Task: estimate the RPBE on r2SCAN geometries result for vacancy-assisted Nb migration in RuAl (ruthenium aluminide) [Pm3̄m] (starting from Nb on Ru's site and a vacancy of Ru, whose lowest pair has Nb moved to Al's site) (remark: not checked against measurements; an upper bound; activation energies built on it missed their lab check).
Answer: migration barrier in all three dimensions 2.58 eV and peak energy of the highest impurity–vacancy exchange step, measured from the most strongly bound impurity–vacancy pair 1.76 eV

Task: estimate the HSE result for Zn on Si's site next to interstitial Ni in diamond cubic Si [Fd-3m] (charge 0, spin 1, about C3v symmetry, nucleus: Si with 4 Si at 2.35 to 2.37 Å, 4.3 Å from the atom with the most spin, mean of 6 alike) (remark: the ground state is unsure; the isotropic part lacks core polarization).
Answer: smallest-magnitude principal value of the ²⁹Si hyperfine tensor -3.46 MHz, ²⁹Si principal hyperfine coupling constant (intermediate in magnitude) -3.84 MHz and largest-magnitude principal component of A(²⁹Si) -7.06 MHz

Task: estimate the r²SCAN result for an O atom (bonded to 4 In; 3.11 Å from the defect) at interstitial H (charge +1; as a hydroxyl; nearest metals In at 2.6 Å, In at 2.7 Å, In at 2.7 Å, Ga at 2.8 Å and In at 3.0 Å) in amorphous In-Ga-Zn oxide (In:Ga:Zn = 3:2:1) (remark: not checked against measurements; a learned potential made the glass; without the cell's charged background, about 0.2 eV higher per unit of positive charge; with the core hole its sign may differ).
Answer: O 1s XPS binding energy shift (initial-state approximation) referenced to the mean of all O sites in the defect-free film -0.10 eV and change in the atom's initial-state O 1s binding energy on introducing the defect 0.24 eV

Q: What does DD-PBE0 on HSE06 geometries give for a La–Y defect pair (La_Zr–Y_Hf) in ordered Hf₀.₅Zr₀.₅O₂ [Pc] (polar orthorhombic phase, Hf and Zr in alternate (001) planes, charge -1, spin 1/2, about C1 symmetry, nucleus: Hf with 7 O at 2.02 to 2.27 Å, 4.01 Å from the atom with the most spin) (remark: this charge is never the stable one)?
A: The integrated spin magnetization in the atom's Voronoi volume is 0.007 electrons.

Task: estimate the DD-r2SCAN result for interstitial O in HfO2 [Pca21] (net spin 0 μB at charge +2 and 1 μB at charge +1, in a metastable form at charge +2) (remark: one charge is never the lowest (negative U); the host itself traps this carrier about as well).
Answer: E(+1/+2) - E_VBM 0.58 eV and E_CBM - E(+1/+2) 6.29 eV

Q: What does transition-state theory with Eckart tunneling on ωB97M-V//ωB97X-D3(BJ) give for the abstraction reaction CH₃ + Rh(Me-amd)(CO)₂ → CH₄ + Rh(CH₃NC(CH₃)NCH₂)(CO)₂ (gas phase) (Me-amd: N,N'-dimethylacetamidinate) (remark: not checked against measurements)?
A: The log10 of the ratio of reaction rate to collision rate at 100 °C in the high-pressure limit is -8.1, the log10 of the ratio of reaction rate to collision rate at 200 °C in the high-pressure limit is -7.4, the log10 of the ratio of reaction rate to collision rate at 300 °C in the high-pressure limit is -6.9 and the log10 of the ratio of reaction rate to collision rate at 400 °C in the high-pressure limit is -6.4.

Task: estimate the HSE06 on r2SCAN geometries result for a Ga atom (bonded to 4 O; 3.28 Å from the defect) at an O vacancy with two H 3.5 and 4.1 Å away (charge 0; as two H on metals; the missing O was bonded to 1 In and 2 Ga; the metals nearest to the vacant site are Ga at 2.0 Å, In at 2.0 Å, Ga at 2.3 Å, In at 3.0 Å and In at 3.5 Å) in amorphous In-Ga oxide (In:Ga = 1:2) (remark: such values missed their lab check; a learned potential made the glass; the sign means little, as η is near 1).
Answer: ⁷¹Ga QCC (C_Q) 13.7 MHz

Q: What does ωB97X-D3(BJ) give for the transition state of the gas-phase protolysis MoCp2Cl2 + HCOOH → Mo(HCOO)CpCl2 + CpH (singlet path)?
A: The abs(ν_imag) is 1187 cm-1 and the Hirshfeld charge of the first reactant fragment is 0.10 e.

Task: estimate the binary-encounter-Bethe (BEB) theory on Hartree-Fock orbitals with an ωB97M-V threshold result for gaseous MgCl(SMe) (name: chloro(methanethiolato)magnesium) (remark: this method missed its lab check).
Answer: peak total electron-impact ionisation cross-section 12.7 Å²

Task: estimate the rev-vdW-DF2 result for the reaction Zr(cyclo[C(CH3)CHCCHCH])* → Zr* + cyclo[C(CH3)CHCCHCH]* on Al-terminated D023-ZrAl3(110) (remark: this method puts whole depositions too far uphill).
Answer: reaction energy for separately adsorbed reactants and products 1.67 eV

Q: What does GGA-PBEsol give for Ca-Nb co-doped wurtzite GaN with 25% Ca and 12.5% Nb on the cation sites (stress-free, one quasi-random Ga30Ca12Nb6N48 cell, single domain) (remark: the same calculation in r2SCAN+rVV10 missed its lab check)?
A: The d31 piezoelectric coefficient is -4.4 pm/V and the d15 piezoelectric coefficient is -8.4 pm/V.

Q: What does r²SCAN give for interstitial Si near the interface of Si4O5N2 on Si(001) (0.3 Å into the amorphous Si4O5N2 from interface 1, bonded to 1 N + 3 Si at charge +2, bonded to 1 O + 2 Si at charge -2, Fermi level at the VBM of Si, against Si) (remark: one site in one model; includes a wider rearrangement of the stack; the defect moves or rebonds away from this site; not checked against measurements)?
A: The E_f (q = -2) is 4.32 eV.

Task: estimate the HSE result for a Nb–Sr defect pair (Nb_Zr–Sr_Zr) in monoclinic zirconia (charge 0, spin 1/2, about C1 symmetry, nucleus: Zr with 7 O at 1.98 to 2.49 Å, 2.1 Å from the atom with the most spin) (remark: this charge is never the stable one; the isotropic part is numerically unsure by about 3 MHz; the isotropic part lacks core polarization).
Answer: zirconium-91 principal hyperfine coupling (smallest in magnitude) 13.4 MHz, ⁹¹Zr principal hyperfine coupling constant of intermediate magnitude 15.5 MHz and largest-magnitude principal value of the ⁹¹Zr hyperfine tensor 16.8 MHz

Q: What does DD-PBE0 on HSE06 geometries give for Cl on O's site in cubic Y2O3 [Ia-3] (charge 0, spin 1/2, about C1 symmetry, nucleus: Y with 6 O at 2.27 to 2.34 Å, 3.62 Å from the atom with the most spin) (remark: hardly checked against measurements for such a metal; the orbital term is left out, and may be large; the isotropic part lacks core polarization)?
A: The isotropic HFCC of ⁸⁹Y is -23.0 MHz and the ⁸⁹Y dipolar hyperfine coupling constant T (A∥ = A_iso + 2T) is -1.41 MHz.

Task: estimate the HSE result for Pd on Sn's site in Zn2SnO4 [P4122].
Answer: lowest stable defect charge state -1 e

Q: What does binary-encounter-Bethe (BEB) theory on G0W0 levels//ωB97X-D3(BJ) give for gaseous CrO2(NMe2)2 (name: bis(dimethylamido)dioxochromium) (remark: not checked against measurements)?
A: The peak total electron-impact ionisation cross-section is 23.6 Å² and the incident electron energy at maximum ionization cross section is 82 eV.